Calculated properties

## pristine monoclinic ZrO₂(-111), F atom (in C2F3O2; bonded to C; one of 3 alike) of reacted CF3COOH (split into C2F3O2 (on Zr) and H (on O)), surface concentration Γ = 0.75 nm⁻²
r²SCAN+rVV10 results
remark: other products may be lower
fluorine–carbon bond length: 1.33 Å
height above the topmost non-hydrogen atom of the adsorbate-free surface: 2.6 Å

## amorphous Al₂O₃ with 7.2 OH groups/nm², F atom (in a molecule with no bond to the surface; bonded to C; one of 8 alike) of intact adsorbed octafluorocyclobutane, surface concentration Γ = 0.90 nm⁻²
r²SCAN+rVV10 results
remark: one small patch, and a learned potential made the glass; the surface is metastable, as it has a lower form; a bond of the surface opens
fluorine–carbon bond length: 1.34 Å
height above the topmost non-hydrogen atom of the adsorbate-free surface: -0.8 Å